DFT results

According to PBEsol, a (001) slab of CoNi2 (ca. 10 Å thick, outermost nickel exchanged for silicon) has a net spin moment of 0.6 Bohr magnetons per atom. According to PBEsol, BaCaF2 (R-3m) has a lowest zone-center optical phonon frequency (negative if imaginary) of 106.1 cm⁻¹.